With PBEsol ΔSCF on r2SCAN+rVV10 geometries, we obtain for an F atom (bonded to 2 Hf of the surface) of reacted XeF2 (split into Xe (with no bond to the surface) and 2 × F (on Hf)) on hydroxylated monoclinic HfO₂(1̄11) slab carrying 2.3 terminal OH groups, 2.3 bridging OH groups and 2.3 H₂O molecules per square nanometer of surface (adsorbed at an areal density of 0.76/nm²) (remark: its lab check passed, but had no case like this; other products may be lower) a F 1s binding energy (referenced to the vacuum level of the adsorbate-free surface, calibrated to one measured line) of 689.56 eV.